compound  space group  theory  result
KLiNp2Se4  Cmcm  r2SCAN+rVV10  sizes of spin moments (with spin-orbit coupling, Np) 3.59 μB
C14 Laves phase ThMn2  P63/mmc  DFT (r2SCAN)  mean Bader charge (Th) 0.84 e; mean Bader charge (Mn) -0.42 e